First-principles data

ωB97M-V//ωB97X-D3(BJ) run on gas-phase dissociation Ir(NMe2)⁻ → Ir + NMe2⁻ (remark: not checked against measurements) finished: 0 K dissociation energy = 3.09 eV
ωB97M-V//ωB97X-D3(BJ) run on gas-phase elimination of an atomic fluorine anion from WSF4⁻ to leave WSF3 (remark: not checked against measurements) finished: 0 K dissociation energy = 4.44 eV
ωB97M-V//ωB97X-D3(BJ) run on the gas-phase dissociation AlMe3(py)⁺ → AlMe2(py)⁺ + CH3, py: pyridine (remark: not checked against measurements) finished: 0 K dissociation energy = 0.47 eV
ωB97M-V//ωB97X-D3(BJ) run on gas-phase reaction SiCl3I⁻ → SiCl2I⁻ + Cl (remark: not checked against measurements) finished: 0 K dissociation energy = 2.62 eV
ωB97M-V//ωB97X-D3(BJ) run on gas-phase dissociation BMeCl2⁺ → BCl2⁺ + CH3 (remark: not checked against measurements) finished: 0 K dissociation energy = 0.93 eV
ωB97M-V//ωB97X-D3(BJ) run on formation of the IrCl⁻ product ion from gas-phase IrCl(CO)⁻ by CO loss (remark: not checked against measurements; a ground state's spin is unsure) finished: 0 K dissociation energy = 3.77 eV
ωB97M-V//ωB97X-D3(BJ) run on the gas-phase dissociation CFClI2⁺ (rearranged) → CFI2⁺ + Cl (remark: not checked against measurements) finished: 0 K dissociation energy = 1.46 eV
ωB97M-V//ωB97X-D3(BJ) run on gas-phase dissociation Mo(cod)(CO)3⁺ → Mo(cod)(CO)2⁺ + CO, cod: 1,5-cyclooctadiene (remark: not checked against measurements; far from the other functionals) finished: 0 K dissociation energy = 1.42 eV
ωB97M-V//ωB97X-D3(BJ) run on reaction BCl(PH3)⁺(g) → B(PH3)⁺(g) + Cl(g) (remark: not checked against measurements) finished: 0 K dissociation energy = 4.56 eV
ωB97M-V//ωB97X-D3(BJ) run on gas-phase elimination of an atomic fluorine anion from SiHF2⁻ to leave SiHF (remark: not checked against measurements) finished: 0 K dissociation energy = 3.52 eV
ωB97M-V//ωB97X-D3(BJ) run on the gas-phase dissociation MoOBr3⁻ → MoOBr2⁻ + Br (remark: not checked against measurements) finished: 0 K dissociation energy = 3.61 eV
ωB97M-V//ωB97X-D3(BJ) run on gas-phase dissociation C5F12⁺ → n-C4F9⁺ + CF3, parent molecule: perfluoropentane (remark: not checked against measurements) finished: 0 K dissociation energy = 0.96 eV
ωB97M-V//ωB97X-D3(BJ) run on gas-phase dissociation RuCpMe(CO)⁺ → RuCpMe⁺ + CO (remark: not checked against measurements) finished: 0 K dissociation energy = 1.47 eV
ωB97M-V//ωB97X-D3(BJ) run on formation of the ScH2⁻ product ion from gas-phase ScH2(NH2)⁻ by NH2 loss (remark: not checked against measurements; spin-contaminated) finished: 0 K dissociation energy = 4.16 eV
ωB97M-V//ωB97X-D3(BJ) run on gas-phase dissociation AlMe2Et⁻ → AlMeEt + CH3⁻ (remark: not checked against measurements; the ion is at best metastable) finished: 0 K dissociation energy = 3.40 eV
ωB97M-V//ωB97X-D3(BJ) run on gas-phase elimination of an atomic iodine anion from AsI2⁻ to leave AsI (remark: not checked against measurements; a ground state's spin is unsure) finished: 0 K dissociation energy = 1.07 eV
ωB97M-V//ωB97X-D3(BJ) run on gas-phase dissociation Mo(NtBu)Me2⁺ → MoMe2 + NtBu⁺ (rearranged) (remark: not checked against measurements) finished: 0 K dissociation energy = 4.03 eV
ωB97M-V//ωB97X-D3(BJ) run on gas-phase dissociation dmamp⁺ (rearranged) → (CH3)2NCH2C(O)CH3⁺ + CH3, parent molecule: 1-dimethylamino-2-methyl-2-propoxyl radical (remark: not checked against measurements) finished: 0 K dissociation energy = 3.16 eV
ωB97M-V//ωB97X-D3(BJ) run on gas-phase elimination of the OH⁻ anion from WF2(OH)⁻ to leave WF2 (remark: not checked against measurements; a ground state's spin is unsure) finished: 0 K dissociation energy = 3.55 eV
ωB97M-V//ωB97X-D3(BJ) run on breakup of free Si(O)H(OH)⁺ into the OH⁺ fragment ion and its neutral partner Si(O)H (remark: not checked against measurements) finished: 0 K dissociation energy = 7.94 eV
ωB97M-V//ωB97X-D3(BJ) run on the gas-phase dissociation HfF2(OH)2⁻ → HfF2(OH) + OH⁻ (remark: not checked against measurements; the ion is at best metastable; a dipole-bound anion wouldn't show in this basis) finished: 0 K dissociation energy = 3.76 eV
ωB97M-V//ωB97X-D3(BJ) run on gas-phase elimination of an atomic bromine anion from SbHBr2⁻ to leave SbHBr (remark: not checked against measurements) finished: 0 K dissociation energy = 1.38 eV
ωB97M-V//ωB97X-D3(BJ) run on gas-phase dissociation BMe3(OH2)⁺ → BMe2(OH2)⁺ + CH3 (remark: not checked against measurements) finished: 0 K dissociation energy = 0.17 eV
ωB97M-V//ωB97X-D3(BJ) run on C2H5I⁺ → CH2I⁺ + CH3 (gas phase), parent molecule: iodoethane (remark: not checked against measurements) finished: 0 K dissociation energy = 3.05 eV